Calculated properties

Compound  Symmetry  Case  Method  Result
BaCaMgZn  F-43m  neutral Zn vacancy, 32-atom cell  PBEsol  density of states N(E) averaged over approximately E_F ± 0.4 eV 0.848 states/eV per atom
CuIn4Pt2  R-3m, rhombohedral  palladium substitutional on platinum (Pd_Pt), 1/8 substitution  MS-PBEl  density of states N(E) averaged over approximately E_F ± 0.4 eV 0.436 states/eV per atom
WPd12In3  P4/mmm  -  MS-B86bl  density of states N(E) averaged over approximately E_F ± 0.4 eV 0.531 states/eV per atom
ZrB2  P-3m1  -  GAM  density of states N(E) averaged over approximately E_F ± 0.4 eV 0.094 states/eV per atom
Al2CeZn2  I4/mmm, tetragonal  -  r2SCAN  density of states N(E) averaged over approximately E_F ± 0.4 eV 0.533 states/eV per atom; electron spin polarization in an energy window around E_F 42.55 %; largest local magnetic moment (spin contribution) 0.944 μB
Cu3SbSe4  I-42m  -  WC  density of states N(E) averaged over approximately E_F ± 0.4 eV 0.366 states/eV per atom
Rh5Sn3  Cmmm, orthorhombic  silver substitutional on rhodium (Ag_Rh) (next to 6 Rh and 6 Sn), 1/20 substitution  HSE06  density of states N(E) averaged over approximately E_F ± 0.4 eV 0.315 states/eV per atom
In3N4Y  Pm-3m, cubic  neutral yttrium vacancy defect (Vac_Y), supercell of 32 atoms  r2SCAN  density of states N(E) averaged over approximately E_F ± 0.4 eV 0.560 states/eV per atom
Se4TiZr  P2/m, monoclinic  -  vdW-DF2  density of states N(E) averaged over approximately E_F ± 0.4 eV 0.312 states/eV per atom
Al3Ti4  Cmmm, orthorhombic  -  HSE12s  density of states N(E) averaged over approximately E_F ± 0.4 eV 0.468 states/eV per atom
OSc6Sn2  P-3m1, trigonal  neutral interstitial hydrogen atom (H_i), supercell of 27 atoms  SCAN  density of states N(E) averaged over approximately E_F ± 0.4 eV 1.023 states/eV per atom
MoN2Ti  P63/mmc, hexagonal  neutral antisite titanium on the molybdenum sublattice (Ti_Mo), supercell of 32 atoms  rSCAN  density of states N(E) averaged over approximately E_F ± 0.4 eV 0.428 states/eV per atom
IrMn5  P-62m, hexagonal  zinc substitutional on manganese (Zn_Mn) (next to 2 Ir and 10 Mn), 1/30 substitution  r2SCAN  density of states N(E) averaged over approximately E_F ± 0.4 eV 1.174 states/eV per atom
Al5W  P6322, hexagonal  ruthenium substitutional on aluminum (Ru_Al) (site 1 of 3), 1/40 substitution  HSE12s  density of states N(E) averaged over approximately E_F ± 0.4 eV 0.249 states/eV per atom
Mg14SnY  P-6m2, hexagonal  -  N12-SX  density of states N(E) averaged over approximately E_F ± 0.4 eV 0.405 states/eV per atom
Nb8Pt  Fmmm, orthorhombic  -  r2SCAN+SOC  density of states N(E) averaged over approximately E_F ± 0.4 eV 0.855 states/eV per atom